Simulation summary

r²SCAN predicts that Y5Mg4In (P4/mmm, no. 123) has an intraband plasma frequency of 2.88 eV, a v_F,rms of 3.17 ×10⁵ m/s, a ρ_0λ product of 21.0 ×10⁻¹⁶ Ω m², a lowest Drude plasma frequency of 2.08 eV, an ω_p,max of 3.20 eV and an electrical resistivity times electron mean free path (ρ·λ) for transport along the best axis of 17.0 ×10⁻¹⁶ Ω m².

r²SCAN gives Li3PtIn3O8 (R-3m) a calculated direct gap E_g^dir of 2.69 eV and a calculated fundamental gap including spin–orbit effects of 2.48 eV.

r²SCAN predicts that Ba2Au6AlSi (Immm, no. 71) has a CIE L* of 74, a redness (a*) of 4, a colour coordinate b* of 7 and a CIE 1976 a,b chroma of 9.

r²SCAN predicts that BaCa4Pd5 (P4/mmm, no. 123) has an absorption cross section per unit volume of a small sphere in water from 400 to 700 nm of 33 μm²/μm³ and an absorption cross section per unit volume of a small sphere in water from 700 to 1350 nm of 4.4 μm²/μm³.